{"compound": "Rb3AlF6", "space_group": "I4/mmm", "system": "using the Cs3AlF6 cell parameters", "method": "GW (G0W0 from HSE06)", "computed lowest direct band-gap energy E_dir [eV]": 9.268}
{"compound": "Na2LuScTe4", "space_group": "P2/m", "method": "HSE06", "computed lowest direct band-gap energy E_dir [eV]": 1.651}
{"compound": "hexagonal tungsten carbide", "space_group": "P-6m2", "system": "uniaxial strain ∥ [1-100]: +1.2%", "method": "PET-MAD-S 1.6 (machine-learned potential)", "elastic strain energy [meV per atom]": 2.377, "uniaxial stress (+ tensile, − compressive) [GPa]": 6.093}
{"compound": "Ba2ZrTiO6", "space_group": "P4/mmm", "method": "G0W0+BSE", "electron–hole binding energy of the lowest direct excitonic state [eV]": 0.466, "E_opt (first bright exciton) [eV]": 3.142, "power reflection coefficient at 589 nm [%]": 16.33, "real refractive index (589 nm)": 2.356}
{"compound": "Ga2GeO5", "space_group": "C2/c", "method": "SevenNet-0 (machine-learned potential)", "formation energy [eV atom⁻¹]": -1.73}
{"compound": "Ca2CrAs3", "space_group": "P-1", "method": "PBEsol+DMFT", "long-time d-shell moment in the paramagnet (maximum over sites) [μB]": 0.824, "largest instantaneous d-shell moment m_inst [μB]": 2.201, "mass enhancement factor": 1.649}
{"compound": "MgCr5Te8", "space_group": "F-43m", "method": "LDA", "magnetization M [μ_B/atom]": 1.14}
{"compound": "PbMnWO6", "space_group": "P312", "system": "spins 90° spiral", "method": "PBEsol", "magnetization M [μ_B/atom]": 0.00}